DFT (PBEsol) gives AlP on SiGe (ε = +2.2%) with cation-first stacking an unsigned barrier strain of 3.78 %.
DFT (r2SCAN) predicts that the (001) surface of RhPtGe (space group Pnma) has a work function of 4.8 eV.
DFT (r2SCAN) predicts that KBF4 (space group P21/m) has a volumetric mass density of 2.57 g cm⁻³, an E_hull (compound itself excluded from the hull) of 10 meV atom⁻¹ and a cohesive energy of the solid of 5.00 eV/atom. Measurements on KBF4 (avogadrite, Pnma) find a density of 2.5 g/cm³.
r2SCAN+rVV10 gives Sn4Sc5O8F7 (space group C2/m) a calculated bandgap of 2.2 eV.
r2SCAN+rVV10 predicts that the barium palladium oxide Ba3PdO (space group Pnma) has a calculated bandgap of 0.0 eV.
r2SCAN+rVV10 predicts that Ba4Bi2Te (space group I-42d) has a formation energy from the elements of -1.5 eV/atom.
VASP (PBE) predicts that NV⁻ in 3C-SiC with side C and back Ge+Ge at (+0.5, +0.5, 0)% strain has an axial zero-field splitting of 1380 MHz, a transverse zero-field splitting E of 576 MHz and a ¹³C isotropic hyperfine constant a at the C1 site of 48.4 MHz.
DFT (r2SCAN) gives the magnesium vanadium boride Mg3V5B12 (space group P-6m2) an area-averaged γ of the equilibrium crystal shape (ECS) of 1.48 J m-2, a fraction of the Wulff shape covered by the predominant {hkl} family of 60 %, a particle flatness (Wulff model) of 3.22 and an equilibrium crystal shape (ECS) elongation of 1.
DFT (r2SCAN) gives the sodium magnesium hydride Na3MgH5 (space group P4/mbm) an optical dielectric constant calculated with r2SCAN of 3.06.
DFT (r2SCAN) gives the (210) surface of cobalt nickel boride Co3NiB4 (space group Pm) a H2O dissociation barrier starting from the gas-phase molecule at the r2SCAN level of 0.36 eV, a dissociation barrier of adsorbed H2O (r2SCAN) of 0.97 eV, a H2O dissociation TS energy (r2SCAN) of 0.36 eV, a r2SCAN molecular adsorption energy of H2O of -0.62 eV and a dissociative chemisorption energy of H2O with fragments on neighbouring sites at the r²SCAN level of -0.84 eV.
DFT (r2SCAN) gives cubic Laves phase terbium dialuminide a mean atomic volume of 20 Å³ per atom.
r2SCAN+U gives the copper chromium vanadium oxide CuCrVO7 (space group P1) a mean atomic volume of 13 Å³ per atom.
DFT (r2SCAN) predicts that the thulium scandium sulfide TmScS3 (space group R-3) has a volumetric mass density of 4.55 g cm⁻³ and an E_hull (compound itself excluded from the hull) of 31 meV atom⁻¹.
DFT (r2SCAN) gives CoB (space group Cmcm) a formation energy from the elements of -0.3 eV/atom.
DFT (r2SCAN) predicts that BaHfB2O6 (space group R-3c) has a self-trapping energy EST of a hole of 0.73 eV and an ε_STH − ε_VBM of 2.04 eV.
r2SCAN+D4 predicts that the (001) surface of CuKrBr (space group P4/nmm) has a surface energy γ of 0.1 J m-2.